Computed values

amorphous 10:1:1 indium-gallium-zinc oxide, O atom (neighbours Ga at 1.87 Å (which has 4 O), In at 2.11 Å (4 O), In at 2.15 Å (5 O); 2.5 Å from the defect) at an O vacancy (charge 0; the missing O was bonded to 3 In; nearest metals In at 1.8 Å, In at 2.3 Å, In at 2.3 Å, In at 3.1 Å and In at 3.6 Å) / r2SCAN ΔSCF (remark: not checked against measurements; a learned potential made the glass; it may ionize in a larger cell) / XPS chemical shift ΔEb of the O 1s level relative to its mean in the defect-free film: 0.37 eV
amorphous indium zinc oxide with an atomic In:Zn ratio of 2:1, In atom (bonded to 6 O; 3.28 Å from the defect) at an O vacancy (charge 0; the missing O was bonded to 3 In; nearest metals In at 1.7 Å, In at 1.8 Å, In at 2.8 Å, In at 3.3 Å and In at 3.7 Å) / r²SCAN (remark: not checked against measurements; a learned potential made the glass; with the core hole its sign may differ) / initial-state In 1s core-level binding energy shift relative to the In average in the defect-free film: 0.01 eV / initial-state In 1s core-level binding energy shift relative to the same atom in the defect-free structure: -0.10 eV
(La,Gd):HfO2, tetragonal P42/nmc, 6.25% La plus 6.25% Gd cation-site substitution with compensating vacancies on 3.12% of O sites, stress-free, one quasi-random Hf28La2Gd2O62 cell / r2SCAN+rVV10 (remark: the tetragonal cell is distorted, and is tetragonal only on average) / mean Born effective charge on La atoms: 4.24 e / mean Born effective charge on Hf atoms: 5.20 e / mean Born effective charge on Gd atoms: 4.03 e / mean Born effective charge on O atoms: -2.62 e
Ru in Fm-3m, Ru-site Ir at the (111) ISF / r2SCAN (VASP) / net atomic charge of Ir from Bader analysis, site nearest the fault plane: -0.3 e / d_min(Ir–Ru) at the site closest to the fault plane: 2.632 Å / Ir off-site displacement (site nearest the fault plane): 0.01 Å / QTAIM charge of Ir at a site remote from the fault: -0.4 e / d_min(Ir–Ru) far from the fault: 2.687 Å / distance of the Ir atom from its ideal site in the bulk-like region far from the fault: 0.00 Å
transition state of the gas-phase abstraction Ru(PhEt)(chd) + OH → Ru(cyclo[C(CH2CH2)CHCHCHCHCH])(chd) + H2O, doublet path; PhEt: ethylbenzene, chd: 1,3-cyclohexadiene / ωB97X-D3(BJ) / absolute value of the imaginary frequency: 1044 cm-1 / total Hirshfeld charge of the reactant 1 fragment: 0.14 e / total spin population on the atoms of the first reactant: 0.39
gaseous Mo(SiMe3)F5, name: pentafluoro(trimethylsilyl)molybdenum / binary-encounter-Bethe (BEB) theory on Hartree-Fock orbitals with an ωB97M-V threshold (remark: not checked against measurements; Hartree-Fock's electronic state may differ from DFT's) / total electron-impact ionization cross section at 70 eV: 17.9 Å² / total electron-impact ionization cross section at 100 eV: 18.5 Å² / total electron-impact ionization cross section at 200 eV: 16.1 Å² / total electron-impact ionization cross section at 500 eV: 10.1 Å² / total electron-impact ionization cross section at 1000 eV: 6.34 Å²
the gas-phase dissociation GeH2F2⁺ → GeH2F + F⁺ / ωB97M-V//ωB97X-D3(BJ) (remark: not checked against measurements) / ΔE of dissociation at 0 K: 10.76 eV
SiO2, O primary knock-on atom (PKA), α-quartz structure, bonded to 2 Si, 180-atom cell at 0 K, kicked about 3° off [11-20], 22° from pointing at a bonded neighbour, on a line that passes 0.3 Å from the O atom 4.9 Å ahead, one trajectory after a recoil of 39.1 eV / RPBE on r2SCAN geometries (remark: not checked against measurements) / max. PE over trajectory frames (perfect lattice taken as zero): 26.41 eV